Crystal & System & Method & Remark & Shortest edge of the pseudocubic cell [Å] & Middle edge of the pseudocubic cell [Å] & Longest edge of the pseudocubic cell [Å] \\
\hline
noncentrosymmetric orthorhombic Pca2₁ polymorph of Hf0.5Zr0.5O2 & clamped to the polar phase's (011) plane at +1% biaxial strain, in its own lowest orientation, one quasi-random Hf16Zr16O64 cell & DFT (r2SCAN) & not checked against measurements & 5.053 & 5.087 & 5.319 \\
non-polar orthorhombic (Pbcn) Hf0.5Zr0.5O2 with N on 1.56% of the anion sites and F on 1.56% of the anion sites & stress-free, one quasi-random Hf16Zr16O62NF cell & DFT (PBEsol) & not checked against measurements & 4.954 & 5.200 & 5.687 \\
polar orthorhombic (Pca21) HfO2 with Y on 6.25% of the cation sites and Nb on 6.25% of the cation sites & clamped to the polar phase's (001) plane at +2% biaxial strain, in its own lowest orientation, one quasi-random Hf28Y2Nb2O64 cell & r²SCAN+rVV10 & not checked against measurements & 4.973 & 5.131 & 5.345 \\